DFT results

| Crystal | Space group | System | Method | Result |
|---|---|---|---|---|
| fluorite CdF2 | - | (331) slab | r2SCAN | specific surface energy 0.61 J/m^2 |
| Th3IrSe2 | Immm | - | r2SCAN | bulk modulus 84 GPa |